Q: What does DFT-LDA give for CaPbTeO6 (P312)?
A: The computed smallest direct gap is 1.945 eV.

Q: What does PBEsol+D3(BJ) give for Ag2SnCl6 (No. 148) (-3% isotropic strain within the (0001) plane)?
A: The computed smallest direct gap is 1.755 eV.

Q: What does HSE06 hybrid DFT give for Ca2TiSe4 (No. 65)?
A: The computed smallest direct gap is 1.222 eV and the median energy of the optical transitions is 4.465 eV.

Task: estimate the GW (G0W0 from PBE) result for LaTlTe2 (No. 166).
Answer: computed smallest direct gap 2.292 eV